Calculated properties

Task: estimate the RPBE//rev-vdW-DF2 result for the reaction Ru(acac)3* → Ru(CH3C(O)CHC(CH2)O)(acac)2* + H* on Ru(0001) precovered with 12.6 Si per nm² (1.59 nm² cell, acac: acetylacetonate) (remark: the layer has a lower arrangement that the search missed; the barrier may be far too high, as the path may not begin at the reactant's lowest pose; the surface itself rearranges; the layer rearranges into a lower form than its reference; the search may have missed a lower arrangement of the layer; only an estimate, as no saddle converged; it binds differently on the clean surface).
Answer: transition-state energy relative to that on the clean surface, both referenced to the gas phase 0.65 eV

Q: What does RPBE//rev-vdW-DF2 give for the elementary step H2* → 2H* on Mo(110) with a Cl precoverage of 8.9 × 10¹⁴ atoms/cm² (A = 1.12 nm²) (remark: it binds differently on the clean surface)?
A: The transition-state energy relative to that on the clean surface, both referenced to the gas phase is 1.01 eV.